r2SCAN+D3(BJ) run on Ag6AsPS6 [R3] finished: directionally averaged hole effective mass (harmonic mean) = 0.515 m_0
DFT-LDA run on C18H8N4O2 [#12], under 2 GPa finished: directionally averaged hole effective mass (harmonic mean) = 1.498 m_0
v2-sregTM run on ZnAs2Te [#160] finished: directionally averaged hole effective mass (harmonic mean) = 0.248 m_0
r2SCAN+rVV10+SOC run on C3HClTe3 [P21/c], at 2 GPa finished: directionally averaged hole effective mass (harmonic mean) = 1.200 m_0
vdW-DF-C09 run on AuAlO2 [#33], constrained to the AgAlO2 lattice finished: directionally averaged hole effective mass (harmonic mean) = 2.662 m_0
MGGAC run on Ba3SrNb2O9 [P-3m1] (remark: doubtful) finished: directionally averaged hole effective mass (harmonic mean) = 1.872 m_0
r2SCAN+D3(BJ) run on H6SeSBr2 [R3m], -0.5% biaxial strain in the (0001) plane (remark: doubtful: it relaxed to a cell whose proportions differ from the given one's by over 8%) finished: directionally averaged hole effective mass (harmonic mean) = 0.791 m_0, ΔE vs. the undeformed cell = 0.091 meV/atom, average in-plane normal stress (+ tensile, − compressive) = -0.170 GPa
DFT (PBEsol) run on AlGaS2Te [#25], shear strain of +3% between the [100] and [001] directions (remark: doubtful) finished: directionally averaged hole effective mass (harmonic mean) = 1.720 m_0
DFT-LDA run on Na3Ba3As2Bi [#189], under 1.5 GPa finished: directionally averaged hole effective mass (harmonic mean) = 0.201 m_0
HSE06 hybrid DFT run on Cd2HfTiO6 [R3], +3% uniaxial strain along [0001] (remark: doubtful) finished: directionally averaged hole effective mass (harmonic mean) = 1.658 m_0
r2SCAN meta-GGA run on Sr2ZrHfO6 [#12] (remark: doubtful) finished: directionally averaged hole effective mass (harmonic mean) = 2.242 m_0
DFT (PBEsol) run on ZrGeO4 [#12] (remark: doubtful) finished: directionally averaged hole effective mass (harmonic mean) = 2.341 m_0